Computed values

Task: estimate the r2SCAN+rVV10 with HSE06 band edges result for monoclinic BaBiO3(10-1) covered by cubic AcH2(110) (remark: this method failed a lab check: a barrier's change between two metals on one substrate).
Answer: electron barrier -0.362 eV and hole barrier 0.950 eV

Q: What does r2SCAN+rVV10 with HSE06 band edges give for Fm-3m Au(111) on Pbcn BiVO4(010), fit 2 (remark: this method failed a lab check: a barrier's change between two metals on one substrate)?
A: The electron barrier is 0.471 eV and the hole barrier is 3.08 eV.

Q: What does r2SCAN+rVV10 give for Fd-3m C(110) on F-43m GaAs(110), fit 2?
A: The shortest distance across is 1.96 Å.

Q: What does r2SCAN+rVV10 give for the cubic V3Sb(100)/cubic TiN(100) interface?
A: The work of separation is 2.61 J/m², the shortest distance across is 1.95 Å and the contact potential is 0.566 eV.